DFT results

r2SCAN + spin-orbit coupling gives electrons in CuBiS (P1, #1) (remark: The undoped crystal's own electrons and holes change the coefficient by 10 μV/K or more up to 10²⁰ per cm³ at 300 K, up to 10²¹ at 600 K and up to 10²¹ at 900 K, and the second set's often at heavier doping and lower temperature too. Those values, of which some even have their sign reversed, hang on the overlap, and on giving electrons and holes the same relaxation time. r2SCAN can close a real gap. HSE06 gives these bands no gap) a maximum power factor per unit relaxation time (PF/τ) at 300 K of 2.0 ×10¹⁰ W/(m K² s), a maximum power factor per unit relaxation time (PF/τ) at 600 K of 6.0 ×10¹⁰ W/(m K² s) and a maximum power factor per unit relaxation time (PF/τ) at 900 K of 8.3 ×10¹⁰ W/(m K² s).